Calculated properties

Compound  Case  Functional  Remark  Bond dissociation energy at 0 K [eV]
vapor-phase elimination of atomic H from GeHI to give GeI  -  PBE0-D3(BJ)//ωB97X-D3(BJ)  not checked against measurements  2.63
gas-phase dissociation Hhfac → CF3C(OH)CC(O)CF3 + H  parent molecule: hexafluoroacetylacetone (enol)  r2SCAN-D4//ωB97X-D3(BJ)  not checked against measurements  4.84
vapor-phase elimination of atomic Cl from GeH3Cl to give GeH3  -  B2GP-PLYP-D3(BJ)//ωB97X-D3(BJ)  not checked against measurements  4.08
the gas-phase dissociation SiMe2(NHSiMe3) → SiMe2 + NHSiMe3  -  CCSD(T)//ωB97X-D3(BJ)  not checked against measurements  3.73
gas-phase Ga(OH)3 fragmentation yielding Ga(OH)2 and OH  -  PBE0-D3(BJ)//ωB97X-D3(BJ)  not checked against measurements  4.16
gas-phase dissociation HfF(NMe2) → HfF + NMe2  -  r2SCAN-D4//ωB97X-D3(BJ)  not checked against measurements  3.68
the gas-phase dissociation BCl2(NHMe) → BCl2 + NHMe  -  r2SCAN-D4//ωB97X-D3(BJ)  not checked against measurements  5.23
the gas-phase dissociation RhCp(CNMe) → Rh(CNMe) + Cp  CNMe: methyl isocyanide  ωB97M-V//ωB97X-D3(BJ)  not checked against measurements; a ground state's spin is unsure  2.86
gas-phase La(SH)3 fragmentation yielding La(SH)2 and SH  -  CCSD(T)//ωB97X-D3(BJ)  not checked against measurements  4.05
vapor-phase elimination of atomic Cl from OsOCl to give OsO  -  r2SCAN-D4//ωB97X-D3(BJ)  not checked against measurements; a ground state's spin is unsure; lacks the spin-orbit correction  4.53
the gas-phase dissociation Y(MeCp)3 → Y(MeCp)2 + MeCp  -  PBE0-D3(BJ)//ωB97X-D3(BJ)  not checked against measurements  3.87
vapor-phase elimination of atomic Cl from IrCl(CO) to give Ir(CO)  -  ωB97M-V//ωB97X-D3(BJ)  not checked against measurements  3.50